PBEsol ΔSCF on r2SCAN+rVV10 geometries gives an Al atom (in AlBr2; bonded to 2 Br, and to 3 O of the surface) of the adsorbed product of the step O-H* + AlBr3 → O-AlBr2* + HBr on hydroxylated α-Al2O3(0001) surface with 15.3 bridging OH groups per nm² (coverage 0.73 per nm²) (remark: not checked against measurements; the product may have lower forms) a XPS chemical shift of Al 2p3/2 vs. Al bonded to 3 Br in AlBr3(g) of -3.65 eV.
rev-vdW-DF2//r2SCAN+rVV10 gives the reaction HBr(g) → Br(surface) + 1/2 H2(g) on Br/CoSi2(111) (Si-Co-Si trilayer termination) at 8.2 Br nm⁻², from the clean surface (1.10 nm² cell) (remark: not checked against measurements) a mean reaction energy between zero coverage and this coverage of -1.24 eV.
PBE0-D3(BJ)//ωB97X-D3(BJ) predicts that the gas-phase oxidative addition IrCl3 + SiH2Cl2 → Ir(SiH2Cl)Cl4 (remark: the same calculation in ωB97M-V missed its lab check on transition metals' reaction enthalpies; a species has a lower, rearranged form; strong spin-orbit coupling is left out; an atom bridges the metal and another atom in the product) has a molar reaction enthalpy ΔrH at T = 298 K of -32.9 kJ/mol.
PW6B95-D3(BJ)//ωB97X-D3(BJ) gives gaseous Co(CH3NC(CH2)NCH3)(Me-amd) (Me-amd: N,N'-dimethylacetamidinate) (remark: the singlet is spin-contaminated, so the true gap may be twice this; a ground state's spin is unsure) an energy of the singlet relative to the quintet of 11.4 kJ/mol.